Computed values

Formula & Symmetry & Case & Method & Theoretical smallest direct gap [eV] \\
\hline
BaSr2MgSi2O8 & #164 & at the lattice parameters of BaCa2MgSi2O8 & DFT-PBEsol & 5.335 \\